{"formula": "alpha-Al2O3", "sg": "R-3c", "case": "Ag on Al's site, charge -1, spin 1/2, about C1 symmetry, nucleus: O with 3 Al at 1.79 to 1.91 Å and 1 Ag at 2.08 Å, 2.08 Å from the atom with the most spin", "xc": "r2SCAN on HSE06 geometries", "electric quadrupole interaction constant eQV_zz/h of O-17 [MHz]": 1.76, "local spin population from Voronoi analysis [electrons]": 0.064}
{"formula": "hafnon (hafnium orthosilicate)", "case": "Y substituting for Hf adjacent to B substituting for Si, charge -1, spin 1/2, about Cs symmetry, nucleus: O with 1 Si at 1.63 Å and 2 Hf at 2.12 to 2.24 Å, 4.56 Å from the atom with the most spin, mean of 2 alike", "xc": "r2SCAN on HSE06 geometries", "remark": "the sign means little, as η is near 1", "electric quadrupole interaction constant eQV_zz/h of O-17 [MHz]": -2.58}
{"formula": "monoclinic zirconium dioxide", "case": "Ba substituting for Zr, charge -1, spin 1/2, about C1 symmetry, nucleus: O with 3 Zr at 2.06 to 2.14 Å, 2.7 Å from the atom with the most spin", "xc": "r2SCAN on HSE06 geometries", "remark": "this charge is never the stable one", "electric quadrupole interaction constant eQV_zz/h of O-17 [MHz]": -0.47, "local spin population from Voronoi analysis [electrons]": 0.025}
{"formula": "monoclinic gallium(III) oxide", "case": "Li substituting for Ga adjacent to Al substituting for Ga, charge 0, spin 1, on the Ga site with 4 O at a mean 1.84 Å and the Ga site with 6 O at a mean 2.00 Å, about C1 symmetry, nucleus: O with 1 Ga at 1.90 Å, 1 Al at 1.94 Å and 1 Li at 1.98 Å, 3.06 Å from the atom with the most spin", "xc": "r2SCAN on HSE06 geometries", "electric quadrupole interaction constant eQV_zz/h of O-17 [MHz]": -10.8, "local spin population from Voronoi analysis [electrons]": 0.731}
{"formula": "zircon (ZrSiO4)", "case": "interstitial H atom adjacent to F substituting for O, charge +1, spin 1/2, about C1 symmetry, nucleus: O with 1 Si at 1.61 Å and 2 Zr at 2.20 to 2.23 Å, 2.2 Å from the atom with the most spin", "xc": "DD-PBE0 on HSE06 geometries", "remark": "this charge is never the stable one; the sign means little, as η is near 1", "electric quadrupole interaction constant eQV_zz/h of O-17 [MHz]": 2.82}
{"formula": "α-quartz silicon dioxide", "sg": "No. 154", "case": "Hf substituting for Si adjacent to Ge substituting for Si, charge -1, spin 1/2, about C1 symmetry, nucleus: O with 1 Si at 1.61 Å, 1 Ge at 1.96 Å and 1 Hf at 2.55 Å, 1.96 Å from the atom with the most spin", "xc": "r2SCAN on HSE06 geometries", "remark": "a lower, rearranged state exists", "electric quadrupole interaction constant eQV_zz/h of O-17 [MHz]": 3.85, "local spin population from Voronoi analysis [electrons]": 0.158}
{"formula": "baddeleyite-type hafnia", "case": "O monovacancy adjacent to Lu substituting for Hf, charge 0, spin 1/2, on the O site with 3 Hf at a mean 2.08 Å, about C1 symmetry, nucleus: O with 3 Hf at 2.05 to 2.11 Å, 2.11 Å from the atom with the most spin", "xc": "r2SCAN on HSE06 geometries", "remark": "the sign means little, as η is near 1", "electric quadrupole interaction constant eQV_zz/h of O-17 [MHz]": 1.17}
{"formula": "rutile titania", "sg": "No. 136", "case": "O monovacancy adjacent to Ga substituting for Ti, charge +2, spin 1/2, about C1 symmetry, nucleus: O with 1 Ga at 2.02 Å and 2 Ti at 2.14 to 2.18 Å, with the most spin", "xc": "r2SCAN on HSE06 geometries", "electric quadrupole interaction constant eQV_zz/h of O-17 [MHz]": -12.1, "local spin population from Voronoi analysis [electrons]": 0.817}
{"formula": "ordered Hf0.5Zr0.5O2", "sg": "No. 7", "case": "W substituting for Hf adjacent to Si substituting for Hf, polar orthorhombic phase, Hf and Zr in alternate (001) planes, charge +1, spin 1/2, about C1 symmetry, nucleus: O with 1 W at 2.08 Å and 2 Zr at 2.11 to 2.17 Å, 2.08 Å from the atom with the most spin", "xc": "r2SCAN on HSE06 geometries", "electric quadrupole interaction constant eQV_zz/h of O-17 [MHz]": -1.61, "local spin population from Voronoi analysis [electrons]": 0.041}
{"formula": "cubic yttria", "case": "Hf substituting for Y adjacent to Ge substituting for Y, charge -1, spin 1/2, on the Y site with 6 O at a mean 2.28 Å and the Y site with 6 O at a mean 2.28 Å, about C1 symmetry, nucleus: O with 3 Y at 2.14 to 2.21 Å, 3.39 Å from the atom with the most spin", "xc": "PBEsol on HSE06 geometries", "remark": "the sign means little, as η is near 1", "electric quadrupole interaction constant eQV_zz/h of O-17 [MHz]": 1.31}
{"formula": "B4 zinc(II) oxide", "case": "Sn substituting for Zn adjacent to Mg substituting for Zn, charge +1, spin 1/2, about Cs symmetry, nucleus: O with 1 Sn at 2.02 Å and 3 Zn at 2.04 to 2.05 Å, 2.02 Å from the atom with the most spin, mean of 2 alike", "xc": "r2SCAN on HSE06 geometries", "remark": "probably depends on the cell's size", "electric quadrupole interaction constant eQV_zz/h of O-17 [MHz]": -2.84, "local spin population from Voronoi analysis [electrons]": 0.065}
{"formula": "rock-salt magnesia", "case": "Sc substituting for Mg adjacent to Sc substituting for Mg, charge +1, spin 1/2, about D2h symmetry, nucleus: O with 4 Mg at 2.06 to 2.16 Å and 2 Sc at 2.15 to 2.16 Å, 2.15 Å from the atom with the most spin, mean of 2 alike", "xc": "DD-PBE0 on HSE06 geometries", "remark": "the sign means little, as η is near 1", "electric quadrupole interaction constant eQV_zz/h of O-17 [MHz]": -0.99}